Simulation summary

- amorphous In-Ga-Zn-O (In:Ga:Zn = 2:1:1), In atom (with a share of the trapped electrons; neighbours O at 2.19, 2.25, 2.25, 2.31 and 2.32 Å; nearest metal In at 2.85 Å; 3.73 Å from the defect) at an O vacancy holding one H (charge -1; as H on metal; the missing O was bonded to 1 In and 2 Ga; nearest metals Ga at 1.9 Å, Ga at 2.0 Å, In at 2.3 Å, In at 3.0 Å and Zn at 3.5 Å): LAK on r²SCAN geometries (remark: such values missed their lab check, which had only other elements; a learned potential made the glass; it may ionize in a larger cell; metals trap two of the electrons, and in HSE06 such forms are almost never as stable as charge +1) ¹¹⁵In quadrupolar coupling constant C_Q -223 MHz, quadrupolar asymmetry 0.30